Calculated properties

| crystal | space group | system | functional | result |
|---|---|---|---|---|
| AlN4Sc3 | P4/mmm, tetragonal | ε_[110] = +2.4%, uniaxial | PBE | lowest Γ-point phonon frequency excluding acoustic modes (imaginary reported as negative) -152.5 1/cm |
| BaSrHf2O6 | Fm-3m | - | optB88-vdW | lowest Γ-point phonon frequency excluding acoustic modes (imaginary reported as negative) -125.6 1/cm |
| defect chalcopyrite zinc gallium selenide | - | (001) plane strained biaxially by -1% | PBEsol | lowest Γ-point phonon frequency excluding acoustic modes (imaginary reported as negative) 77.66 1/cm; ⟨ε_∞⟩ 8.106; directionally averaged long-wavelength refractive index 2.847 |
| Co3IrSi4 | R3, rhombohedral | (0001) plane strained biaxially by -1% | GFN1-xTB (tight binding) | lowest Γ-point phonon frequency excluding acoustic modes (imaginary reported as negative) 124.6 1/cm |